1. entrance-channel complex of the gas-phase CuCl + Zn(C2H5)2 → Cu(C2H5) + Zn(C2H5)Cl exchange reaction, spin multiplicity 1: ωB97X-D3(BJ) Cu-Cl distance (bond that the reaction breaks) 2.09 Å, Cu-Cl Mayer bond order (bond that the reaction breaks) 0.94, Zn-C distance (bond that the reaction breaks) 2.09 Å, Zn-C Mayer bond order (bond that the reaction breaks) 0.61, Cu-C distance (bond that the reaction forms) 2.04 Å, Cu-C Mayer bond order (bond that the reaction forms) 0.48
2. gaseous CuCl(NH3): PBE0-D3(BJ) Cu-Cl distance (centre to ligand) 2.060 Å, Cu-N distance (centre to ligand) 1.914 Å, intrinsic atomic orbital charge on the central Cu 0.52 e, Bader charge on the central Cu 0.50 e
3. the reactant complex of the gas-phase silylation CuCl + Si2Cl6 → Cu(SiCl3) + SiCl4, singlet: ωB97X-D3(BJ) Cu-Cl distance (bond that the reaction breaks) 2.10 Å, Cu-Cl Mayer bond order (bond that the reaction breaks) 0.96, Si-Si distance (bond that the reaction breaks) 2.31 Å, Si-Si Mayer bond order (bond that the reaction breaks) 0.89, Cu-Si distance (bond that the reaction forms) 3.05 Å, Cu-Si Mayer bond order (bond that the reaction forms) 0.06
4. reactant complex of the gas-phase ligand exchange CuCl + SiH3N(CH3)2 → Cu(N(CH3)2) + SiH3Cl, spin multiplicity 1: ωB97X-D3(BJ) Cu-Cl distance (bond that the reaction breaks) 2.09 Å, Cu-Cl Mayer bond order (bond that the reaction breaks) 1.01, Si-N distance (bond that the reaction breaks) 1.78 Å, Si-N Mayer bond order (bond that the reaction breaks) 0.89, Cu-N distance (bond that the reaction forms) 1.96 Å, Cu-N Mayer bond order (bond that the reaction forms) 0.48
5. the gas-phase ligand exchange Cu(dmap)2 + SiH2Cl2 → Cu(dmap)Cl + SiH2ClOCH(CH2N(CH3)2)(CH3), dmap: 1-dimethylamino-2-propoxide: ωB97X-D3(BJ) Cu-Cl distance (new bond in the first product) 2.14 Å, Cu-Cl Mayer bond order (new bond in the first product) 0.95, Hirshfeld charge on the Cu in the first product 0.57 e
6. gaseous CuCl(C2Me2), name: (2-butyne)chlorocopper: ωB97X-D3(BJ) Cu-Cl distance 2.099 Å, Cu-C distance (center to ligand) 2.038 Å, C2Me2-Cu-Cl angle 180 degrees
7. gaseous CuClBr⁻, singlet, anion of: bromochlorocopper: ωB97X-D3(BJ) Cu-Cl distance 2.149 Å, Cu-Br distance 2.276 Å, Br-Cu-Cl angle 180 degrees
8. reactant complex of the gas-phase ligand exchange CuCl + Al(N(CH3)2)3 → Cu(N(CH3)2) + Al(N(CH3)2)2Cl, spin multiplicity 1: ωB97X-D3(BJ) Cu-Cl distance (bond that the reaction breaks) 2.09 Å, Cu-Cl Mayer bond order (bond that the reaction breaks) 0.99, Al-N distance (bond that the reaction breaks) 1.86 Å, Al-N Mayer bond order (bond that the reaction breaks) 0.76, Cu-N distance (bond that the reaction forms) 1.95 Å, Cu-N Mayer bond order (bond that the reaction forms) 0.55
9. the reactant complex of the gas-phase ligand exchange CuCl + SiH(CH3)3 → CuH + SiCl(CH3)3, singlet: ωB97X-D3(BJ) Cu-Cl distance (bond that the reaction breaks) 2.10 Å, Cu-Cl Mayer bond order (bond that the reaction breaks) 0.95, Si-H distance (bond that the reaction breaks) 1.59 Å, Si-H Mayer bond order (bond that the reaction breaks) 0.54, Cu-H distance (bond that the reaction forms) 1.58 Å, Cu-H Mayer bond order (bond that the reaction forms) 0.41
10. gaseous CuClBr, name: bromochlorocopper: ωB97X-D3(BJ) Cu-Cl distance 2.062 Å, Cu-Br distance 2.184 Å, Br-Cu-Cl angle 179 degrees
11. gas-phase ligand exchange Cu(Me-amd) + SiH2Cl2 → CuCl + SiH2ClN(C(CH3)(NCH3))(CH3), Me-amd: N,N'-dimethylacetamidinate: ωB97X-D3(BJ) Cu-Cl distance (new bond in the first product) 2.08 Å, Cu-Cl Mayer bond order (new bond in the first product) 0.94, Hirshfeld charge on the Cu in the first product 0.42 e, Si-N distance (new bond in the second product) 1.79 Å, Si-N Mayer bond order (new bond in the second product) 1.37, Hirshfeld charge on the Si in the second product 0.33 e
12. gas-phase protolysis Cu(acac)2 + HCl → Cu(acac)Cl + Hacac, Hacac: acetylacetone (enol), acac: acetylacetonate: ωB97X-D3(BJ) Cu-Cl distance (new bond in the first product) 2.11 Å, Cu-Cl Mayer bond order (new bond in the first product) 1.03, Hirshfeld charge on the Cu in the first product 0.61 e, H-O distance (new bond in the second product) 1.01 Å, H-O Mayer bond order (new bond in the second product) 0.86
13. gaseous CuCl(PF3): PBE0-D3(BJ) Cu-Cl distance (centre to ligand) 2.060 Å, Cu-P distance (centre to ligand) 2.092 Å, intrinsic atomic orbital charge on the central Cu 0.54 e, Bader charge on the central Cu 0.48 e